Calculated properties

HSE06 hybrid DFT predicts that a (110) slab of Mn4FePtNi4 (around 9 Å in thickness, indices relative to the ordered structure's axes, outermost Mn exchanged for Co) has an average DOS within approximately ±0.2 eV of the Fermi level of 0.187 states/eV per atom, a spin polarisation near the Fermi level of -2.56 % and a maximum site-projected spin moment of 4.124 μB.